DFT results

BEEF-vdW on rescaled rev-vdW-DF2 geometries run on Zr_Cu in Cu(111) (site depth 4.1 Å) (remark: the same calculation in rev-vdW-DF2 missed its lab check on pure metals) finished: E_sub (Zr replacing Cu, solid Zr and Cu as references) = 0.45 eV
transition-state theory on HSE06-D3(BJ)//r²SCAN+rVV10 with a ωB97M-V cluster correction run on F-terminated Ge(100)-(2×1) (one F per dimer atom), etch step (*Ge)2(*GeF)GeF + H2O(g) → (*Ge)2(*GeF)Ge(OH) + HF(g) (H2O replacing F), 1.28 nm² surface cell (remark: r2SCAN+rVV10 missed its lab check on barriers; the products lie above the transition state) finished: log10 of the elementary-step rate per free surface site in s⁻¹ from the gas at p = 1 Torr and T = 250 °C = 0.3, log10 of the elementary-step rate per free surface site in s⁻¹ from the gas at p = 1 Torr and T = 600 °C = 1.0, log10 of the rate constant in s⁻¹ for passage from the adsorbed state through the TS at 25 °C = -0.9, log10 of the rate constant in s⁻¹ for passage from the adsorbed state through the TS at 250 °C = 4.6, log10 of the rate constant in s⁻¹ for passage from the adsorbed state through the TS at 600 °C = 7.4
r²SCAN on HSE06 geometries run on monoclinic HfO₂, complex of a lanthanum substitutional on hafnium and a tin substitutional on hafnium (LaHf–SnHf), spin-1/2 center with charge 0 and roughly C1 symmetry finished: total spin population on the Hf atoms = -0.02 electrons, total spin population on the La atoms = 0.02 electrons, total spin population on the O atoms = 1.01 electrons, total spin population on the Sn atoms = 0.00 electrons
r2SCAN run on non-crystalline In₂O₃, O atom (bonded to 3 In; 3.46 Å from the defect) at interstitial H (charge +1; as a hydroxyl; nearest metals In at 2.6 Å, In at 2.7 Å, In at 3.1 Å, In at 3.3 Å and In at 3.4 Å) (remark: such values missed their lab check; a learned potential made the glass; includes a lasting rearrangement of the glass) finished: ¹⁷O NMR quadrupolar coupling parameter C_Q = 4.18 MHz, electric field gradient asymmetry parameter = 0.47
LAK + defect scattering theory run on TiSi₂ [Fddd], one excess P atom, on the Si sublattice, displacing the host Si, axes ordered a < b < c (remark: not checked against measurements; a host atom left its site as it relaxed; probably only metastable against splitting into two defects) finished: Tr(Δρ0)/(3c) (c → 0) = 11.1 μΩ cm per at.%
r²SCAN on r²SCAN+rVV10 geometries run on hydroxylated anatase TiO2(001), with 4.7 terminal OH per nm², surface Ti atom (bonded to 4 O, and to 2 F of the adsorbate; 1.7 Å below the adsorbate-free surface's top heavy atom) beside reacted NF3 (split into NO (with O from the slab, with no bond to the surface) and 3 × F (on Ti)), coverage 0.78 per nm² (remark: the real surface's full reconstruction is left out; other products may be lower) finished: initial-state Bader charge of Ti (no core hole) = 2.38 e
transition-state theory on HSE06-D3(BJ)//r²SCAN+rVV10 run on Si₀.₅Ge₀.₅(100)-(2×1):H (one H per dimer atom), etch step (*Ge)(*Si)(*SiH)Ge(OH) + H2O(g) → (*Ge)(*Si)Ge(OH)2 + *SiH2 (H2O breaking the Ge-Si dimer bond), Ge centre, starting bond lengths Ge–O 1.81 Å, Ge–Si 2.40 Å, Ge–Si 2.48 Å, Ge–Ge 2.45 Å, 2.48 Å bond cleaved, surface area per cell 1.22 nm² (remark: r2SCAN+rVV10 missed its lab check on barriers; one random arrangement of the alloy) finished: log10 of the elementary-step rate per free surface site in s⁻¹ from the gas at p = 1 Torr and T = 25 °C = -14.7, log10 of the elementary-step rate per free surface site in s⁻¹ from the gas at p = 1 Torr and T = 250 °C = -7.4, log10 of the elementary-step rate per free surface site in s⁻¹ from the gas at p = 1 Torr and T = 600 °C = -3.4, log10 of the rate constant in s⁻¹ for passage from the adsorbed state through the TS at 25 °C = -11.7, log10 of the rate constant in s⁻¹ for passage from the adsorbed state through the TS at 250 °C = -1.6, log10 of the rate constant in s⁻¹ for passage from the adsorbed state through the TS at 600 °C = 3.7
TASK on r²SCAN+rVV10 geometries run on γ-InSe in space group R3m with As on 2% of its Se sites, N(As) = 3.4×10²⁰ cm⁻³, bulk, neutral dopants in a periodic supercell, site with 3 In neighbors below the layer midplane (along z), pristine r2SCAN+rVV10 lattice constants, 3m site symmetry, SOC neglected (remark: the same calculation in HSE06 missed its lab check; another form is close in energy, and other methods may prefer it; the mass is rough, as the band is strongly mixed) finished: hole optical effective mass = 0.546 m0, bare plasma frequency ωp = 0.926 eV
DD-PBE0 on HSE06 geometries run on α-quartz SiO2 [P3221], Ir on Si's site, charge -1, spin 1, about C2 symmetry finished: total spin population on the Ir atoms = 1.50 electrons, total spin population on the O atoms = 0.50 electrons, total spin population on the Si atoms = 0.00 electrons
DD-PBE0 on HSE06 geometries run on w-AlN, complex of an oxygen substitutional on nitrogen and a silicon substitutional on aluminum (ON–SiAl), charge +1, spin 1/2, about Cs symmetry, nucleus: Si with 3 N at 1.78 Å, part of the defect and with the most spin (remark: this charge is never the stable one; the isotropic part lacks core polarization) finished: isotropic hyperfine constant a(²⁹Si) = -882 MHz, ²⁹Si anisotropic hyperfine parameter b (with A∥ = a + 2b) = -60.4 MHz
rev-vdW-DF2 run on CH₃ adsorbed on the PF₃-precovered (4.3 nm⁻²), Co/Si-terminated CoSi(100) surface, surface cell area 1.17 nm² finished: q_Bader(ads) = -0.59 e, adsorption-induced work function shift Δφ = -0.10 eV, maximum harmonic vibrational wavenumber of the adsorbate = 3095 cm-1
LAK on r²SCAN geometries run on amorphous In-Ga-Zn-O (In:Ga:Zn = 4:1:1), In atom (bonded to 5 O; 3.35 Å from the defect) at interstitial H (charge +1; as a hydroxyl; nearest metals Ga at 2.6 Å, In at 2.6 Å, In at 2.8 Å, In at 3.0 Å and In at 3.3 Å) (remark: such values missed their lab check, which had only other elements; a learned potential made the glass; the structure isn't a minimum in HSE06; includes a lasting rearrangement of the glass) finished: ¹¹⁵In NMR quadrupolar coupling parameter C_Q = -327 MHz
ωB97M-V/SMD//B3LYP-D4 run on aqueous GeH₂(OH)-SiH₃ + HF + H₃O⁺ reaction (Ge–Si cleavage, SiGe cluster model), microsolvated by 3 additional H2O, c(preassociated etchant) = 1 mol/L, direct path without an adduct (remark: this method missed its lab check) finished: relative electronic energy of the TS (Ge-F formation, Ge-Si cleavage, 3 H transfers) vs. separated reactants = 110.4 kJ/mol, electronic energy of the product complex relative to the isolated reactants = -75.6 kJ/mol
r2SCAN run on amorphous In-Ga-Zn oxide (In:Ga:Zn = 3:1:1), Zn atom (with a share of the trapped electrons; neighbours O at 1.98 and 1.99 Å; nearest metal In at 2.55 Å; 5.41 Å from the defect) at interstitial H (charge -1; as a hydroxyl; nearest metals Ga at 2.5 Å, In at 2.7 Å, Ga at 2.7 Å, In at 2.9 Å and Ga at 3.1 Å) (remark: a learned potential made the glass; it may ionize in a larger cell; metals trap two of the electrons, and in HSE06 such forms are almost never as stable as charge +1; includes a lasting rearrangement of the glass) finished: number of s electrons gained within the atom's sphere on introducing the defect = 0.07
r2SCAN run on amorphous In-Ga-Zn oxide (In:Ga:Zn = 2:1:2), O atom (bonded to 1 In and 3 Zn at 1.96 to 2.10 Å), defect-free, quenched sample 6 (remark: such values missed their lab check; a learned potential made the glass) finished: ¹⁷O NMR quadrupolar coupling parameter C_Q = 2.69 MHz, electric field gradient asymmetry parameter = 0.45
transition-state theory on RPBE//r²SCAN+rVV10 run on H-terminated Si(100)-(2×1) (one H per dimer atom), etch step H2O2(g) → H2O (near the surface, with no covalent bond to it) + O (on the site's neighbour Si and the site's own Si), with the surface's Si-Si (the named bond) parted (the first reaction of H2O2 near the Si-Si back bond of (*Si)2(*SiH)Si(OH)), 1.18 nm² surface cell (remark: r2SCAN+rVV10 missed its lab check on barriers; a lower path may exist; another bond may react more easily) finished: log10 of the elementary-step rate per free surface site in s⁻¹ from the gas at p = 1 Torr and T = 25 °C = -14.0, log10 of the elementary-step rate per free surface site in s⁻¹ from the gas at p = 1 Torr and T = 250 °C = -7.3, log10 of the elementary-step rate per free surface site in s⁻¹ from the gas at p = 1 Torr and T = 600 °C = -3.6
HSE06 ΔSCF run on SiO₂ on (11-20) 4H-SiC, Si atom (bonded to 2 O at 1.62 to 1.84 Å and 2 C at 1.85 to 1.87 Å; 1.9 Å from the defect's centre; 0.7 Å into the 4H-SiC from the interface) at a C vacancy (charge +2; 0.8 Å into the 4H-SiC from the interface) in a stack (remark: atoms' shifts narrowly missed their lab check; one small model of the interface; atoms move off their sites; the frozen core made Si's shifts 12% too large in test molecules) finished: Si 2p BE shift vs. the same atom without the defect = 2.21 eV
HSE06 run on cubic BN, niobium substitutional on boron (NbB) finished: highest stable charge state = 2 e, lowest stable defect charge state = 0.00 e
rev-vdW-DF2 run on H₂O on the Al/Ru-terminated (110) surface of RuAl finished: ΔE_ZPE upon adsorption = 0.07 eV, q_Bader(ads) = 0.03 e, Δφ on adsorption at 1.01 nm² per adsorbate = -0.54 eV, maximum harmonic vibrational wavenumber of the adsorbate = 3696 cm-1
r²SCAN+rVV10//rev-vdW-DF2 run on reaction Ru(PhEt)(chd)* → Ru(cyclo[C(CH2CH2)CHCHCHCHCH])(chd)* + H* on Ru(10-15) precovered with 5.9 O per nm², 1.69 nm² cell, PhEt: ethylbenzene, chd: 1,3-cyclohexadiene (remark: the same calculation in rev-vdW-DF2 missed its lab check on clean surfaces' barriers; a bond is so stretched that an adsorbate may be little more than its pieces; the layer rearranges into a higher form than its reference, and a lower one may exist; the search may have missed a lower arrangement of the layer) finished: activation energy from the adsorbed reactant = 0.64 eV
HSE06 on r²SCAN geometries run on amorphous Ga-Zn oxide (Ga:Zn = 5:1), Zn atom (bonded to 4 O; 3.97 Å from the defect) at an O vacancy (charge 0; the missing O was bonded to 3 Ga; nearest metals Ga at 1.5 Å, Ga at 1.6 Å, Ga at 2.1 Å, Ga at 3.6 Å and Ga at 3.7 Å) (remark: such values missed their lab check; a learned potential made the glass) finished: ⁶⁷Zn NMR quadrupolar coupling parameter C_Q = 27.0 MHz
r2SCAN run on amorphous In-Ga-Zn-O (In:Ga:Zn = 10:1:1), O atom (bonded to 3 In and 1 Ga; 3.33 Å from the defect) at an O vacancy with one H 3.3 Å away (charge -1; as H on metal; the missing O was bonded to 2 Ga and 1 Zn; the metals nearest to the vacant site are Ga at 1.6 Å, In at 2.0 Å, Ga at 2.2 Å, Zn at 3.3 Å and In at 3.7 Å) (remark: not checked against measurements; a learned potential made the glass; it may ionize in a larger cell; metals trap two of the electrons, and in HSE06 such forms are almost never as stable as charge +1; includes a lasting rearrangement of the glass; without the cell's charged background, about 0.2 eV higher per unit of positive charge; with the core hole its sign may differ) finished: O 1s binding energy shift in the initial-state approximation, relative to the O mean in the pristine film = 0.59 eV, initial-state contribution to the O 1s binding energy shift, referenced to the same atom with no defect present = 0.15 eV
harmonic transition-state theory on optB88-vdW//rev-vdW-DF2 run on reaction AlH3(N(CH3)3)* → AlH3* + N(CH3)3* on Al/Co-terminated CoAl(110) precovered with 17.6 Co per nm², surface cell area 0.91 nm² (remark: the same calculation in rev-vdW-DF2 missed its lab check on clean surfaces' barriers; an adsorbed state may be short-lived; it may split as it lands; the barrier may be far too high, as the path may not begin at the reactant's lowest pose; the path may rise further; only an estimate, as no saddle converged; may be too fast, as any rise to the separated fragments isn't counted; further bonds break past the saddle) finished: log10 of the forward rate coefficient in s⁻¹ at 200 °C = -21.5, log10 of the forward rate coefficient in s⁻¹ at 300 °C = -15.6, log10 of the forward rate coefficient in s⁻¹ at 400 °C = -11.4
r2SCAN run on an extra Ta atom in amorphous Ni55W45, relaxed from the largest voids, mean over sites (remark: not checked against measurements; a learned potential made the glass) finished: solution energy with respect to elemental bulk Ta = -0.03 eV, dissolution energy at the saddle point of the lowest-barrier hop, relative to bulk Ta = 2.52 eV